DFT-r2SCAN run on ordered Si0.5Ge0.25Sn0.25 (Pmm2), +1.5% isotropic strain within the (001) plane finished: first-shell Ge bond distance (max.) = 2.612 Å, perpendicular strain ε⊥ along the (001) normal = -1.178 %
DFT-r2SCAN run on Pd8AuGe2 (C2/m), +1.5% isotropic strain within the (001) plane finished: first-shell Ge bond distance (max.) = 2.723 Å, perpendicular strain ε⊥ along the (001) normal = -1.617 %
r²SCAN+D3(BJ) run on Hg3GeO4 (P1), +0.75% isotropic strain within the (100) plane finished: first-shell Ge bond distance (max.) = 1.783 Å, perpendicular strain ε⊥ along the (100) normal = -0.645 %
DFT-r2SCAN run on Ge5Si4C (Imm2), +1% isotropic strain within the (001) plane finished: first-shell Ge bond distance (max.) = 2.408 Å, perpendicular strain ε⊥ along the (001) normal = -0.726 %
DFT-r2SCAN run on NiGe (C2/m), +1.5% isotropic strain within the (001) plane finished: first-shell Ge bond distance (max.) = 2.528 Å, perpendicular strain ε⊥ along the (001) normal = -1.160 %
DFT-r2SCAN run on Ge5SiC4 (Imm2), at 6 GPa finished: first-shell Ge bond distance (max.) = 2.429 Å, volume strain εV = -4.226 %
DFT-r2SCAN run on Sn2Ge5Se3Te4 (Cm), +1% isotropic strain within the (100) plane finished: first-shell Ge bond distance (max.) = 3.620 Å, perpendicular strain ε⊥ along the (100) normal = -0.088 %
DFT-r2SCAN run on ordered BaSi0.25Ge0.75 (Cm), under uniaxial strain of -1.6% in the [010] direction finished: first-shell Ge bond distance (max.) = 2.633 Å, mean strain normal to the load axis = 0.282 %
DFT-r2SCAN run on Ni4V2Ge5 (Ibam), under uniaxial strain of +2% in the [100] direction finished: first-shell Ge bond distance (max.) = 2.646 Å, mean strain normal to the load axis = -0.569 %
DFT-r2SCAN run on Ti2Pd3NiGe3 (Amm2) finished: first-shell Ge bond distance (max.) = 2.835 Å
DFT-r2SCAN run on PtPdNi2SiGe3 (Pm), under uniaxial strain of -0.8% in the [001] direction finished: first-shell Ge bond distance (max.) = 2.776 Å, mean strain normal to the load axis = 0.269 %
DFT-r2SCAN run on Y2CuGe6 (Amm2) finished: first-shell Ge bond distance (max.) = 2.513 Å
DFT-r2SCAN run on Ti2MoGe2Si4 (C222), +1.5% biaxial strain in the (100) plane finished: first-shell Ge bond distance (max.) = 2.799 Å, perpendicular strain ε⊥ along the (100) normal = -0.548 %
DFT-r2SCAN run on Pd2Pt4Ge3 (Amm2), under uniaxial strain of +1% in the [010] direction finished: first-shell Ge bond distance (max.) = 2.846 Å, mean strain normal to the load axis = -0.385 %
DFT-r2SCAN run on La2CoSiGe (Cm), under uniaxial strain of -2.4% in the [100] direction finished: first-shell Ge bond distance (max.) = 2.569 Å
DFT-r2SCAN run on Ba3Ge2Si2 (Immm), +1.5% isotropic strain within the (001) plane finished: first-shell Ge bond distance (max.) = 2.515 Å, perpendicular strain ε⊥ along the (001) normal = -0.698 %
DFT-r2SCAN run on ZrGe (Pnma), at 2 GPa finished: first-shell Ge bond distance (max.) = 3.032 Å, volume strain εV = -1.455 %
DFT-r2SCAN run on orthorhombic Cu2GeSe3, under uniaxial strain of +0.75% in the [010] direction finished: first-shell Ge bond distance (max.) = 2.506 Å, mean strain normal to the load axis = -0.225 %
r²SCAN+rVV10 run on Sn2Ge2SeTe3 (Pm), -0.8% uniaxial strain along [010] finished: first-shell Ge bond distance (max.) = 2.785 Å, mean strain normal to the load axis = 0.346 %
DFT-r2SCAN run on InGe2Te3 (Immm), +3% isotropic strain within the (001) plane finished: first-shell Ge bond distance (max.) = 3.095 Å, perpendicular strain ε⊥ along the (001) normal = -2.493 %
DFT-r2SCAN run on LaNi2Ge (Cmcm), +0.8% isotropic strain within the (001) plane finished: first-shell Ge bond distance (max.) = 2.478 Å, perpendicular strain ε⊥ along the (001) normal = -0.868 %
DFT-HSE06 run on Mg4Sn3GeAs8 (P1), under uniaxial strain of +1% in the [001] direction finished: first-shell Ge bond distance (max.) = 2.450 Å, mean strain normal to the load axis = -0.292 %
r²SCAN+rVV10 run on ordered Sn0.5Ge0.5O (Pc), -0.5% isotropic strain within the (010) plane finished: first-shell Ge bond distance (max.) = 1.938 Å, perpendicular strain ε⊥ along the (010) normal = 0.204 %
HSE06+D3 run on Ge2H6O2S (Cmcm), under uniaxial strain of -2.25% in the [010] direction finished: first-shell Ge bond distance (max.) = 1.517 Å
DFT-r2SCAN run on Hf2PtGe (P21/m), +0.5% biaxial strain in the (001) plane finished: first-shell Ge bond distance (max.) = 3.064 Å, perpendicular strain ε⊥ along the (001) normal = -0.587 %
DFT-r2SCAN run on Tl2GeSe3 (P-1), +0.75% biaxial strain in the (001) plane finished: first-shell Ge bond distance (max.) = 2.419 Å, perpendicular strain ε⊥ along the (001) normal = -0.526 %